{"compound": "O vacancy with 2 N in place of 2 O beside it near the interface of amorphous HfO2 on monolayer WSe2", "system": "distance from interface 1 into the amorphous HfO₂: 2.0 Å", "method": "TASK", "remark": "one site in one model; the defect moves or rebonds away from this site; a nearby site is lower; a lower state of another sort isn't counted; includes a wider rearrangement of the stack; the same calculation in HSE06 missed its lab check", "+1/0 transition energy above the valence-band top of single-layer WSe₂ [eV]": 0.88}
{"compound": "F-decorated V_N near the interface of h-BN on 1L WSe₂", "system": "1.9 Å into the h-BN from interface 1", "method": "r2SCAN+rVV10", "remark": "one site in one model; a metastable level in HSE06; includes a wider rearrangement of the stack; the same calculation in HSE06 missed its lab check", "+2/+1 transition energy above the valence-band top of single-layer WSe₂ [eV]": 0.33}
{"compound": "an O vacancy with added 2 H near the interface of amorphous Al2O3 on monolayer WSe2", "system": "1.7 Å into the amorphous Al2O3 from interface 1", "method": "HISS", "remark": "one site in one model; a metastable level in HSE06; includes a wider rearrangement of the stack; the same calculation in HSE06 missed its lab check", "+2/+1 transition energy above the valence-band top of single-layer WSe₂ [eV]": 1.54, "+1/0 transition energy above the valence-band top of single-layer WSe₂ [eV]": 0.32}